Q: What does SCAN give for ordered Hf0.25Zr0.75N (space group Cmmm)?
A: The density of states within about 0.4 eV of the Fermi level is 0.316 states/eV per atom.

Q: What does DFT-r2SCAN give for a neutral vacant S site (site 4 of 4) in Mo3NbS8 (space group Pmm2) (24-atom cell)?
A: The density of states within about 0.4 eV of the Fermi level is 0.308 states/eV per atom.